r²SCAN+rVV10//rev-vdW-DF2 run on reaction TiBr4(g) + 3/2 SiH3Cl(g) → TiSi(s) + 1/2 SiHCl3(g) + 4 HBr(g) (remark: this method missed its lab check, putting depositions too far uphill) finished: reaction energy (electronic) = 3.25 eV, ΔG_rxn (200 °C, each gas at 1 bar) = 2.06 eV, ΔG_rxn (300 °C, each gas at 1 bar) = 1.83 eV, ΔG_rxn (400 °C, each gas at 1 bar) = 1.60 eV
rev-vdW-DF2 run on the reaction Ni(iPr-dad)2(g) + 1/2 Si2Cl6(g) + 3/2 H2(g) → NiSi(s) + 4 CH3C(CH2)NH2(g) + 2 C2H2(g) + 3 HCl(g), iPr-dad: 1,4-diisopropyl-1,4-diazabutadiene (remark: this method missed its lab check, putting depositions too far uphill) finished: reaction energy (electronic) = 7.39 eV, ΔG_rxn (200 °C, each gas at 1 bar) = 1.90 eV, ΔG_rxn (300 °C, each gas at 1 bar) = 0.83 eV, ΔG_rxn (400 °C, each gas at 1 bar) = -0.23 eV
RPBE//rev-vdW-DF2 run on reaction 6 MoOCl3(g) → Mo(s) + 4 MoOCl4(g) + MoO2Cl2(g) (remark: this method missed its lab check, putting depositions too far uphill) finished: reaction energy (electronic) = 0.40 eV, ΔG_rxn (200 °C, each gas at 1 bar) = 2.34 eV, ΔG_rxn (300 °C, each gas at 1 bar) = 2.73 eV, ΔG_rxn (400 °C, each gas at 1 bar) = 3.12 eV
optB88-vdW//rev-vdW-DF2 run on the reaction Ni(iPr-amd)2(g) + 2 SiH4(g) → NiSi2(s) + 2 CH3CH(CH3)NCHCH3(g) + 2/3 CH3CHCH2(g) + 2 CH3CN(g) + 5 H2(g), iPr-amd: N,N'-diisopropylacetamidinate (remark: this method missed its lab check, putting depositions too far uphill) finished: reaction energy (electronic) = 1.63 eV, ΔG_rxn (200 °C, each gas at 1 bar) = -3.79 eV, ΔG_rxn (300 °C, each gas at 1 bar) = -4.77 eV, ΔG_rxn (400 °C, each gas at 1 bar) = -5.75 eV
rev-vdW-DF2 run on reaction RuCp2(g) + 1/3 (CH3)3CNH2(g) → Ru(s) + 2 CpH(g) + 1/3 CH3CCH(g) + 1/3 HCN(g) (remark: this method missed its lab check, putting depositions too far uphill) finished: reaction energy (electronic) = 1.85 eV, ΔG_rxn (200 °C, each gas at 1 bar) = 0.50 eV, ΔG_rxn (300 °C, each gas at 1 bar) = 0.25 eV, ΔG_rxn (400 °C, each gas at 1 bar) = 0.01 eV
r²SCAN+rVV10//rev-vdW-DF2 run on reaction TiBr4(g) + 7/2 [AlCl3]2(g) + 13/2 H2(g) → Al3Ti(s) + 4 AlBrCl2(g) + 13 HCl(g) (remark: this method missed its lab check, putting depositions too far uphill) finished: reaction energy (electronic) = 17.80 eV, ΔG_rxn (200 °C, each gas at 1 bar) = 13.13 eV, ΔG_rxn (300 °C, each gas at 1 bar) = 12.20 eV, ΔG_rxn (400 °C, each gas at 1 bar) = 11.28 eV
rev-vdW-DF2 run on reaction 3 RhH(PF3)4(g) + 4 SiH4(g) → Rh3Si4(s) + 12 PF3(g) + 19/2 H2(g) (remark: this method missed its lab check, putting depositions too far uphill) finished: reaction energy (electronic) = 0.02 eV, ΔG_rxn (200 °C, each gas at 1 bar) = -10.47 eV, ΔG_rxn (300 °C, each gas at 1 bar) = -12.43 eV, ΔG_rxn (400 °C, each gas at 1 bar) = -14.39 eV
optB88-vdW//rev-vdW-DF2 run on reaction of IrH(PF3)4(g) with 1/6 CH3CH(CH3)OH(g) to give Ir(s), 4 PF3(g), 1/2 CH4(g) and 1/6 H2O(g) (remark: this method missed its lab check, putting depositions too far uphill) finished: reaction energy (electronic) = 1.63 eV, ΔG_rxn (200 °C, each gas at 1 bar) = -1.23 eV, ΔG_rxn (300 °C, each gas at 1 bar) = -1.77 eV, ΔG_rxn (400 °C, each gas at 1 bar) = -2.31 eV
optB88-vdW//rev-vdW-DF2 run on reaction 6 RhSi(s) + Si2H6(g) → 2 Rh3Si4(s) + 3 H2(g) (remark: not checked against measurements) finished: reaction energy (electronic) = -0.43 eV, ΔG_rxn (200 °C, each gas at 1 bar) = -1.41 eV, ΔG_rxn (300 °C, each gas at 1 bar) = -1.59 eV, ΔG_rxn (400 °C, each gas at 1 bar) = -1.78 eV
RPBE//rev-vdW-DF2 run on the reaction 1/3 [CuCl]3(g) + 1/3 NH3(g) → Cu(s) + 1/6 N2(g) + HCl(g) (remark: this method missed its lab check, putting depositions too far uphill) finished: reaction energy (electronic) = 0.26 eV, ΔG_rxn (200 °C, each gas at 1 bar) = -0.08 eV, ΔG_rxn (300 °C, each gas at 1 bar) = -0.14 eV, ΔG_rxn (400 °C, each gas at 1 bar) = -0.19 eV
r²SCAN+rVV10//rev-vdW-DF2 run on reaction Ru(chd)(CO)3(g) + 8 Al(CH3)3(g) → RuAl6(s) + 2 AlH(CH3)2(g) + C6H6(g) + 3 CO(g) + 20 CH3(g), chd: 1,3-cyclohexadiene (remark: this method missed its lab check, putting depositions too far uphill) finished: reaction energy (electronic) = 33.91 eV, ΔG_rxn (200 °C, each gas at 1 bar) = 20.91 eV, ΔG_rxn (300 °C, each gas at 1 bar) = 18.63 eV, ΔG_rxn (400 °C, each gas at 1 bar) = 16.39 eV
optB88-vdW//rev-vdW-DF2 run on the reaction Rh(acac)(CO)2(g) → Rh(s) + 3/2 C2H2(g) + 4 CO(g) + 2 H2(g), acac: acetylacetonate (remark: this method missed its lab check, putting depositions too far uphill) finished: reaction energy (electronic) = 7.82 eV, ΔG_rxn (200 °C, each gas at 1 bar) = 2.52 eV, ΔG_rxn (300 °C, each gas at 1 bar) = 1.59 eV, ΔG_rxn (400 °C, each gas at 1 bar) = 0.65 eV